CsCl-type ScAl
functional: r2SCAN
electronic DOS in a window of about ±0.4 eV centered on the Fermi energy: 0.460 states/eV per atom
Hill-averaged shear modulus GH: 47.85 GPa
Young's modulus (Voigt–Reuss–Hill average): 120.2 GPa
elastic stiffness constant C11: 101.5 GPa
elastic stiffness constant C12: 72.46 GPa
elastic stiffness constant C44: 100.2 GPa